Calculated properties

Calculations on PtRh₂V₃ in P4/mmm with r2SCAN yield an elastic constant C33 of 419.5 GPa, an elastic constant C44 of 136.4 GPa, a Poisson's ratio (Hill average) of 0.304, a longitudinal speed of sound in a polycrystal of 6.037 km/s, a transverse speed of sound in a polycrystal of 3.204 km/s and an elastic Debye temperature of 446.6 K.
With PBEsol, we obtain for Fe₃MnTe₄ in P-42m a volume of 22.7 Å³ per atom.
Calculations on AsBa₄Br₂Sb in I-4m2 with PET-OMat-S (machine-learned potential) yield a volume of 41.4 Å³ per atom.
Calculations on Ta5W4Mo in P4/mmm (+3% uniaxial strain along [110]) with PET-MAD-S 1.6 (machine-learned potential) yield a volume of 17.0 Å³ per atom.
Calculations on Al₃CoNb₂ in R-3m with PBEsol (remark: without LO-TO splitting) yield a top optical phonon of 532 cm⁻¹.
Calculations on Ca2ScFe3O8 in Cm with HSE06 yield a density of 4.540 g/cm³, a mean distance to the nearest neighbour of 2.049 Å, a lattice constant a of 9.978 Å, a lattice constant b of 3.051 Å, a lattice constant c of 10.11 Å and a β of the conventional cell of 90.73 °.
With r2SCAN, we obtain for Sr4Cu6AlGa in Fmm2 a density of states within about 0.4 eV of the Fermi level of 0.539 states/eV per atom.
With HSE06, we obtain for CuFe₇ in Fm-3m a volume of 12.7 Å³ per atom.
Calculations on Al₂N₂TaTi₃ in P3m1 with PET-OMat-S (machine-learned potential) yield a volume of 13.5 Å³ per atom.
Calculations on MnPd₄Sc₅ in P4/mmm (magnetic ordering: ferromagnetic) with HSE06 yield a net moment of 0.33 μB per atom.
Calculations on Al4PAsSb2 in Cm with HSE06 yield a lattice constant a of 13.73 Å, a lattice constant b of 4.146 Å, a lattice constant c of 7.197 Å, a density of 3.766 g/cm³, a mean distance to the nearest neighbour of 2.470 Å and a β of the conventional cell of 100.0 °.
With PBEsol, we obtain for FeNa₂RuSe₆ in R-3 an energy of formation of -0.26 eV per atom.
With MACE-MPA-0 (machine-learned potential), we obtain for AuCo₅ in Cmmm a shear modulus (Hill average) of 88.49 GPa, a Young's modulus (Hill average) of 228.1 GPa, a Poisson's ratio (Hill average) of 0.289, a longitudinal speed of sound in a polycrystal of 5.161 km/s, a transverse speed of sound in a polycrystal of 2.813 km/s and an elastic Debye temperature of 406.1 K.
Calculations on Ca2RuBiO6 in C2/m with HSE06 yield a computed band gap of 0.85 eV.
Calculations on L12 Fe₃Ga with MVS yield a net moment of 1.85 μB per atom.
Calculations on Ag₂AuBa₃Mg₆Pt₃ in Fmm2 (-1.5% (010) biaxial strain) with r2SCAN yield a volume of 24.0 Å³ per atom.